formula	system	method	remark	C_Q(¹¹⁵In) [MHz]
amorphous InGaZnO4 of low density (4.75 g/cm³)	In atom (bonded to 5 O; 3.09 Å from the defect) at an O vacancy (charge 0; the missing O was bonded to 1 Ga and 2 Zn; nearest metals Ga at 1.5 Å, Zn at 1.7 Å, Zn at 2.8 Å, In at 3.1 Å and Ga at 3.6 Å)	LAK on r2SCAN geometries	such values missed their lab check, which had only other elements; a learned potential made the glass	-120